DFT results

AlB2-type TaB2 (space group P6/mmm) | DFT (PBE) | density ρ 12.16 g/cm^3 | signed distance to the hull of all other phases (positive above) -30 meV/atom | energy of cohesion 7.53 eV/atom | density of states at the Fermi energy 0.33 per eV per atom [measured: density 12.38 g/cm³, cohesive energy 7.37 eV per atom (hexagonal, atomization energy from thermochemical data at 298 K)]
Ca3BN3 (space group P4/mmm, No. 123) | DFT (r2SCAN) | density ρ 2.82 g/cm^3 | signed distance to the hull of all other phases (positive above) -53 meV/atom | energy of cohesion 5.10 eV/atom
KSi2O3N (space group Ama2, No. 40) | DFT (PBE) | density ρ 2.65 g/cm^3 | signed distance to the hull of all other phases (positive above) 10 meV/atom | energy of cohesion 5.70 eV/atom
tetragonal thallium indium selenide | DFT (PBEsol) | density ρ 7.30 g/cm^3 [measured: density 7.18 g/cm³ (tetragonal, single crystal, 293 K)]
Sc2SnTe (space group R-3m, No. 166) | DFT (PBE) | density ρ 5.40 g/cm^3 | signed distance to the hull of all other phases (positive above) 43 meV/atom | energy of cohesion 4.32 eV/atom | density of states at the Fermi energy 0.253 per eV per atom
Zr5Pb2C3 (space group R-3m, No. 166) | DFT (r2SCAN) | density ρ 8.59 g/cm^3 | signed distance to the hull of all other phases (positive above) -20 meV/atom | energy of cohesion 6.55 eV/atom | density of states at the Fermi energy 0.29 per eV per atom
La3Ag4Sn4 (space group Immm) | DFT (r2SCAN) | density ρ 7.87 g/cm^3 | signed distance to the hull of all other phases (positive above) -36 meV/atom | energy of cohesion 3.95 eV/atom | density of states at the Fermi energy 0.25 per eV per atom
CuGaSiSe4 (space group I-4, No. 82) | r2SCAN+rVV10 | density ρ 5.07 g/cm^3 | signed distance to the hull of all other phases (positive above) 0 meV/atom | energy of cohesion 3.79 eV/atom [measured: CuGaSiSe4 (tetragonal): density 4.74 g/cm³]
PdCuSn (space group Pnma) | DFT (r2SCAN) | density ρ 9.93 g/cm^3 | signed distance to the hull of all other phases (positive above) 116 meV/atom | energy of cohesion 3.97 eV/atom | density of states at the Fermi energy 0.29 per eV per atom
CsTaSe3 (space group Cmc21) | r2SCAN+rVV10 | density ρ 6.06 g/cm^3 | signed distance to the hull of all other phases (positive above) -38 meV/atom | energy of cohesion 4.62 eV/atom
Li2CdZnSb2 (space group I-42d, No. 122) | r2SCAN+rVV10 | density ρ 5.32 g/cm^3 | signed distance to the hull of all other phases (positive above) 8 meV/atom | energy of cohesion 2.41 eV/atom
potassium fluoborate (space group I-4, No. 82) | DFT (r2SCAN) | density ρ 2.63 g/cm^3 | energy of cohesion 4.98 eV/atom [measured: KBF4 (orthorhombic, Pnma): density 2.498 g/cm³]
CaMgCu2As2 (space group P2_1/m, No. 11) | DFT (r2SCAN) | density ρ 5.28 g/cm^3 | signed distance to the hull of all other phases (positive above) 43 meV/atom | energy of cohesion 3.56 eV/atom
Sr2NiO2Cl2 (space group I4/mmm, No. 139) | r2SCAN+U | density ρ 4.49 g/cm^3 | signed distance to the hull of all other phases (positive above) 6 meV/atom
ScCo2C2 (space group I4/mmm, No. 139) | DFT (r2SCAN) | density ρ 6.81 g/cm^3 | signed distance to the hull of all other phases (positive above) 199 meV/atom | energy of cohesion 5.83 eV/atom | density of states at the Fermi energy 0.53 per eV per atom
Li6PdBr8 (space group I4/mmm, No. 139), ISPIN = 1 | DFT (r2SCAN) | density ρ 3.95 g/cm^3 | energy of cohesion 3.06 eV/atom